cubic RuTi [Pm-3m, No. 221], Ge-for-Ti substitution (Ge$_{\mathrm{Ti}}$) by optB86b-vdW on r2SCAN geometries (remark: not checked against measurements) → solution energy of Ge relative to bulk Ge and bulk Ti 0.42 eV
hydroxylated m-HfO$_{2}$(-111) slab with 2.3 singly coordinated and 2.3 bridge-bonded OH groups per nm² of surface, surface Hf atom (bonded to 5 O, and to S of the adsorbate; 1.6 Å below the adsorbate-free surface's top heavy atom) beside adsorbed atomic S, surface coverage 0.76 nm⁻² by PBEsol ΔSCF on r2SCAN+rVV10 geometries (remark: its lab check passed, but had no case like this; a bond of the surface opens; less sure for a transition metal in a compound) → Hf 4f7/2 binding energy shift relative to the substrate peak -0.02 eV
fluorine-terminated m-ZrO$_{2}$(-111) with a F surface density of 18.0 nm⁻², ligand transfer F* + SnCl4 → Cl* + SnFCl3, which hands Cl to a top Zr atom (originally bonded to 5 F and 3 O), in-plane supercell area: 1.33 nm2 by r2SCAN+rVV10 (remark: not checked against measurements; the ligand ends on another atom; the starting site has a lower form; the surface is metastable, as it has a lower form) → reaction energy from the most stable bound state found to the separated products 1.37 eV
amorphous multicomponent oxide with In, Ga and Zn cations in a mole ratio of 1:4:1, O atom (bonded to 3 Ga at 1.85 to 1.91 Å), pristine, quenched model 8 by HSE06 on r2SCAN geometries (remark: such values missed their lab check; a learned potential made the glass) → electric quadrupole coupling constant C_Q of the O-17 nucleus 4.85 MHz
bare (10-10) surface of wurtzite ZnO, reaction Si2Cl6 → SiCl3* + SiCl3* (dissociative adsorption; SiCl3 = trichlorosilyl), 1.34 nm² simulation cell by transition-state theory on r2SCAN+rVV10 (remark: this method missed its lab check on barriers) → log10 of the rate coefficient in s⁻¹ for crossing the barrier out of the adsorbed state at 100 °C 8.2, log10 of the rate coefficient in s⁻¹ for crossing the barrier out of the adsorbed state at 200 °C 9.2, log10 of the rate coefficient in s⁻¹ for crossing the barrier out of the adsorbed state at 300 °C 9.8, log10 of the rate coefficient in s⁻¹ for crossing the barrier out of the adsorbed state at 400 °C 10.2
bare α-Al2O3(0001), ordered monolayer of the thiol C7H8S (R-SH → RS* + H*, R = benzyl, H* on a surface anion) by r2SCAN+rVV10 on rev-vdW-DF2 geometries (remark: this kind of calculation missed its lab check) → molecular areal density of lowest energy per molecule (candidates 2.56, 3.41 and 5.11) 2.56 molecules/nm²
aqueous conversion of [Ag(C10H12N2O8)(H2O)]³⁻ (roughly trigonal bipyramidal, singlet, ligand bound by 2 amine N and 2 carboxyl O) to [Ag(C10H12N2O8)]³⁻ (trigonal bipyramidal, singlet, ligand bound by 2 amine N and 3 carboxyl O), balanced by liquid water; ligand, in any protonation state: ethylenediaminetetraacetate by ωB97M-V/SMD//B3LYP-D4 with no outer waters (remark: not checked against measurements) → standard free energy change ΔG° at 25 °C -2.8 kJ mol⁻¹
Si$_{0.5}$Ge$_{0.5}$(100)-(2×1), with one H on each dimer atom, etch step H2O2(g) → H2O (near the surface, with no covalent bond to it) + O (on its neighbour Si and a further Si), with the surface's Si-Si parted (the first reaction of H2O2 near the Ge-Si back bond of (*Si)2(*SiH)GeH), near the site: one Si atom starts bonded to Si at 2.35, Ge at 2.38, Ge at 2.40, Ge at 2.41 Å, 1.22 nm² cell by RPBE//r2SCAN+rVV10 (remark: not checked against measurements; one random arrangement of the alloy) → binding energy of the reactant on the surface before reaction (negative if bound) 0.12 eV, energy change from the separated reactants to the product -4.06 eV